Computed values

Calculations on AlFe14Ti (Cmmm, orthorhombic) with r2SCAN+DMFT at 600 K with a fixed double counting yield a change in resistivity ρ on lowering the assumed scattering rate from Γ to Γ/10 of 8 %, a thermoelectric power factor S²σ of the paramagnetic phase at 600 K from DMFT of 0.2 μW/(cm K²) and a κ_el (DMFT, PM phase, T = 600 K) of 14.2 W/(m·K).
Calculations on L10-ordered GaMn with r2SCAN+DMFT at 600 K with a fixed double counting yield a change in resistivity ρ on lowering the assumed scattering rate from Γ to Γ/10 of 2 %, a thermoelectric power factor S²σ of the paramagnetic phase at 600 K from DMFT of 0.0 μW/(cm K²) and a κ_el (DMFT, PM phase, T = 600 K) of 8.1 W/(m·K).
Calculations on MnGe2 (I4/mcm, tetragonal) with r2SCAN+DMFT at 600 K with a fixed double counting yield a change in resistivity ρ on lowering the assumed scattering rate from Γ to Γ/10 of 21 % and a κ_el (DMFT, PM phase, T = 600 K) of 14.0 W/(m·K).
With r2SCAN+DMFT at 600 K with a fixed double counting, we obtain for Fe2NdGe2 (I4/mmm, tetragonal) a change in resistivity ρ on lowering the assumed scattering rate from Γ to Γ/10 of 15 % and a κ_el (DMFT, PM phase, T = 600 K) of 8.0 W/(m·K).
With r2SCAN+DMFT at 600 K with a fixed double counting, we obtain for FeMnP2 (Pmc21, orthorhombic) a change in resistivity ρ on lowering the assumed scattering rate from Γ to Γ/10 of 25 % and a κ_el (DMFT, PM phase, T = 600 K) of 7.7 W/(m·K).
With r2SCAN+DMFT at 600 K with a fixed double counting, we obtain for Ga2Co3La (P6/mmm, hexagonal) a change in resistivity ρ on lowering the assumed scattering rate from Γ to Γ/10 of 63 %.
Calculations on Fe14VGe (Cmmm, orthorhombic) with r2SCAN+DMFT at 600 K with a fixed double counting yield a change in resistivity ρ on lowering the assumed scattering rate from Γ to Γ/10 of 8 %, a thermoelectric power factor S²σ of the paramagnetic phase at 600 K from DMFT of 0.0 μW/(cm K²) and a κ_el (DMFT, PM phase, T = 600 K) of 14.5 W/(m·K).
Calculations on Pd9Mn7 (I4/mmm, tetragonal) with r2SCAN+DMFT at 600 K with a fixed double counting yield a change in resistivity ρ on lowering the assumed scattering rate from Γ to Γ/10 of 13 %, a thermoelectric power factor S²σ of the paramagnetic phase at 600 K from DMFT of 7.3 μW/(cm K²) and a κ_el (DMFT, PM phase, T = 600 K) of 13.5 W/(m·K).
Calculations on Fe13Pt3 (Amm2) with r2SCAN+DMFT at 600 K with a fixed double counting yield a change in resistivity ρ on lowering the assumed scattering rate from Γ to Γ/10 of 9 %, a thermoelectric power factor S²σ of the paramagnetic phase at 600 K from DMFT of 0.0 μW/(cm K²) and a κ_el (DMFT, PM phase, T = 600 K) of 18.2 W/(m·K).
With r2SCAN+DMFT at 600 K with a fixed double counting, we obtain for Al8Mn4Ca (I4/mmm, tetragonal) a change in resistivity ρ on lowering the assumed scattering rate from Γ to Γ/10 of 14 % and a κ_el (DMFT, PM phase, T = 600 K) of 11.8 W/(m·K).
With r2SCAN+DMFT at 600 K with J = 0.1 eV and a fixed double counting, we obtain for GaFe3Si2 (P6/mmm, hexagonal) (j: 0.1, double counting: fixed, bands: r2scan, kelvin: 600) a change in resistivity ρ on lowering the assumed scattering rate from Γ to Γ/10 of 69 %.
Calculations on Fe8Al2Si (C2/m) (j: 0.95, double counting: fixed, bands: r2scan, kelvin: 600) with r2SCAN+DMFT at 600 K with J = 0.95 eV and a fixed double counting yield a change in resistivity ρ on lowering the assumed scattering rate from Γ to Γ/10 of 2 %, a thermoelectric power factor S²σ of the paramagnetic phase at 600 K from DMFT of 0.3 μW/(cm K²) and a κ_el (DMFT, PM phase, T = 600 K) of 9.0 W/(m·K).
With r2SCAN+DMFT at 600 K with a fixed double counting, we obtain for Co19Pr5B6 (P6/mmm, hexagonal) a change in resistivity ρ on lowering the assumed scattering rate from Γ to Γ/10 of 25 % and a κ_el (DMFT, PM phase, T = 600 K) of 13.8 W/(m·K).
Calculations on Co4Mn3Si (R-3m, rhombohedral) (double counting: fixed, bands: r2scan, kelvin: 600) with r2SCAN+DMFT at 600 K with a fixed double counting yield a change in resistivity ρ on lowering the assumed scattering rate from Γ to Γ/10 of 4 %, a thermoelectric power factor S²σ of the paramagnetic phase at 600 K from DMFT of 0.6 μW/(cm K²) and a κ_el (DMFT, PM phase, T = 600 K) of 8.5 W/(m·K).
Calculations on Heusler Co2FeGe (Fm-3m) with r2SCAN+DMFT at 600 K with a fixed double counting yield a change in resistivity ρ on lowering the assumed scattering rate from Γ to Γ/10 of 10 %, a thermoelectric power factor S²σ of the paramagnetic phase at 600 K from DMFT of 10.4 μW/(cm K²) and a κ_el (DMFT, PM phase, T = 600 K) of 10.1 W/(m·K).
Calculations on Sn6Mn6Sc (P6/mmm, hexagonal) with r2SCAN+DMFT at 600 K with a fixed double counting yield a change in resistivity ρ on lowering the assumed scattering rate from Γ to Γ/10 of 1 %, a thermoelectric power factor S²σ of the paramagnetic phase at 600 K from DMFT of 0.1 μW/(cm K²) and a κ_el (DMFT, PM phase, T = 600 K) of 6.5 W/(m·K).
Calculations on Heusler GaMnCo2 (j: 0.3, double counting: fixed, bands: r2scan, kelvin: 600) with r2SCAN+DMFT at 600 K with J = 0.3 eV and a fixed double counting yield a change in resistivity ρ on lowering the assumed scattering rate from Γ to Γ/10 of 26 %, a thermoelectric power factor S²σ of the paramagnetic phase at 600 K from DMFT of 4.7 μW/(cm K²) and a κ_el (DMFT, PM phase, T = 600 K) of 11.4 W/(m·K).
Calculations on NdFe2P2 (I4/mmm) (j: 1.3, double counting: fixed, bands: r2scan, kelvin: 600) with r2SCAN+DMFT at 600 K with J = 1.3 eV and a fixed double counting yield a change in resistivity ρ on lowering the assumed scattering rate from Γ to Γ/10 of 45 % and a κ_el (DMFT, PM phase, T = 600 K) of 15.5 W/(m·K).
With r2SCAN+DMFT at 600 K with a fixed double counting, we obtain for Co3Fe2Ge (P-3m1, trigonal) (double counting: fixed, bands: r2scan, kelvin: 600) a change in resistivity ρ on lowering the assumed scattering rate from Γ to Γ/10 of 7 %, a thermoelectric power factor S²σ of the paramagnetic phase at 600 K from DMFT of 3.4 μW/(cm K²) and a κ_el (DMFT, PM phase, T = 600 K) of 9.6 W/(m·K).
Calculations on IrInO4 (P2/c, monoclinic) (double counting: following, bands: r2scan, kelvin: 600) with r2SCAN+DMFT at 600 K yield a change in resistivity ρ on lowering the assumed scattering rate from Γ to Γ/10 of 45 % and a κ_el (DMFT, PM phase, T = 600 K) of 6.6 W/(m·K).
Calculations on L10 AlMn with r2SCAN+DMFT at 600 K with a fixed double counting yield a change in resistivity ρ on lowering the assumed scattering rate from Γ to Γ/10 of 7 %, a thermoelectric power factor S²σ of the paramagnetic phase at 600 K from DMFT of 0.0 μW/(cm K²) and an electronic contribution to the thermal conductivity at 600 K (DMFT) of 9.59 W/(m·K).
With r2SCAN+DMFT at 600 K with a fixed double counting, we obtain for Heusler AlVCo2 a change in resistivity ρ on lowering the assumed scattering rate from Γ to Γ/10 of 42 % and a κ_el (DMFT, PM phase, T = 600 K) of 10.8 W/(m·K).
With r2SCAN+DMFT at 600 K with a fixed double counting, we obtain for RuMn3 (P4/mmm, tetragonal) a change in resistivity ρ on lowering the assumed scattering rate from Γ to Γ/10 of 4 %, a thermoelectric power factor S²σ of the paramagnetic phase at 600 K from DMFT of 0.0 μW/(cm K²) and a κ_el (DMFT, PM phase, T = 600 K) of 14.4 W/(m·K).
Calculations on MnCo3Ge2 (Pmma) (double counting: fixed, bands: r2scan, kelvin: 600) with r2SCAN+DMFT at 600 K with a fixed double counting yield a change in resistivity ρ on lowering the assumed scattering rate from Γ to Γ/10 of 20 %, a thermoelectric power factor S²σ of the paramagnetic phase at 600 K from DMFT of 0.1 μW/(cm K²) and a κ_el (DMFT, PM phase, T = 600 K) of 12.1 W/(m·K).